First-principles data

ScCu2GaO4 [P-3m1], at a pressure of 4 GPa / DD-RSH-CAM / calculated band gap: 3.30 eV
MnBeZn2O4 [I-42m] / HSE06 / calculated band gap: 2.18 eV
HgSbP [Cm], +1.6% strain along [010], no Poisson relaxation / HSE06+D3(BJ) / calculated band gap: 0.00 eV
BeZn2Te3 [P3m1], at a pressure of 0.5 GPa / LDA+U / calculated band gap: 1.87 eV